DFT results

Q: What does r2SCAN give for an O atom (bonded to 2 Ga and 1 Zn at 1.79 to 1.98 Å) in amorphous InGaZnO4 of low density (5.53 g/cm³) (defect-free, quenched sample 8) (remark: such values missed their lab check; a learned potential made the glass; the sign means little, as η is near 1)?
A: The C_Q(¹⁷O) is -4.15 MHz and the electric field gradient asymmetry parameter is 0.95.